Calculations on the etch step (*O)(*Si)(*SiH)SiF + HF(g) → (*O)(*SiH)SiF2 + *SiH (HF breaking the Si-Si back bond; O inserted in one of its back bonds) on (2×1)-reconstructed Si(100) carrying one H on every dimer atom (1.18 nm² cell) with rev-vdW-DF2//r2SCAN+rVV10 (remark: not checked against measurements) yield a reactant adsorption energy before reaction (negative means binding) of -0.37 eV and a reaction energy relative to the separated reactants of -1.37 eV.
With transition-state theory on ωB97M-V//r2SCAN+rVV10, we obtain for the reaction O-H* + Hf(NMe2)4 → O-Hf(NMe2)3* + HNMe2 (Hf(NMe2)4 = tetrakis(dimethylamido)hafnium) at a full inhibitor layer of butylphosphonic acid (bound by BuPO3H2 + OH* → PC4H10O3* + H2O; 5.4 per nm²), less one molecule per cell, on OH-terminated amorphous Al2O3 (7.2 OH nm⁻²) (1.11 nm² cell, gas at 10 Pa) (remark: not checked against measurements; from a constrained structure, not a true saddle; one patch of a glass that a learned potential made; the reference layer relaxed to a lower form; the slab has a lower form; with estimated vibrations) a base-10 logarithm of the unimolecular rate constant from the adsorbed state in s⁻¹ at 250 °C of -41.8.
Calculations on the elementary step SiF(CH3)2* + * → Si(CH3)2* + F* on Ir(111) with RPBE//rev-vdW-DF2 (remark: not checked against measurements) yield a reaction energy for separately adsorbed reactants and products of 1.05 eV.
Calculations on a silicon dangling bond (three carbon neighbors) with added oxygen near the interface between SiO2 and the polar faces of 4H-SiC (0.8 Å into the 4H-SiC from interface 1, the Si face, (0001), of 4H-SiC against SiO2) with HSE06 (remark: one site in one model; the site was built around H, so may be tight; a lower structure may be missing; the passivant also bonds to other atoms; not checked against measurements) yield a binding energy of O relative to a free O atom (positive if bound), charge state -1 before and after binding of 7.02 eV, an O binding energy Eb (free-atom reference, positive if bound, EF at 4H-SiC midgap) of 5.38 eV and an Eb vs. free O atom (EF = Ec of 4H-SiC, > 0 if bound) of 7.02 eV.
Calculations on a C atom occupying an O lattice site next to a P atom occupying a Si lattice site in alpha-quartz silica (charge 0, spin 1/2, about C1 symmetry, nucleus: Si with 3 O at 1.62 to 1.63 Å and 1 C at 1.77 Å, 1.77 Å from the atom with the most spin) with HSE06 (remark: the isotropic part lacks core polarization) yield a Fermi-contact hyperfine coupling a for silicon-29 of 46.5 MHz and a b(²⁹Si) (A∥ = a + 2b) of -2.12 MHz.
With ωB97M-V//ωB97X-D3(BJ), we obtain for gaseous GeH(vinyl) (name: hydrido(vinyl)germanium) an energy of the optimised, rearranged cation relative to the vertically ionised molecule of -1.61 eV and an energy change on structural relaxation of the anion after vertical electron attachment of -0.05 eV.
Calculations on wurtzite-type AlN with boron substituted on 4.17% of the cation sites (stress-free, one quasi-random Al46B2N48 cell, single domain) with r2SCAN (remark: not checked against measurements) yield a second-order elastic constant C11 of 414 GPa, a second-order elastic constant C12 of 139 GPa, a second-order elastic constant C13 of 107 GPa, a second-order elastic constant C33 of 392 GPa and a second-order elastic constant C44 of 125 GPa.
Calculations on tantalum [Im-3m] (under a constant hydrostatic pressure of 8 GPa, in tension along [111], other stresses relaxed, stress and strain counted from the hydrostatic state) with RPBE yield a tensile stress (true) at 12.5% extension of 15.6 GPa, a tensile stress (true) at 15% extension of 18.5 GPa, a tensile stress (true) at 17.5% extension of 21.1 GPa and a tensile stress (true) at 20% extension of 23.6 GPa.